First-principles data

Within PBEsol at r²SCAN's lattice, the (C_O–Zr_Hf) defect complex in o-hafnia [Pca21] (charge state -2, 4-fold coordinated O site, C1 symmetry) is found to have a mean distance from C to 3 Hf neighbours (for the defect's C) of 2.115 Å.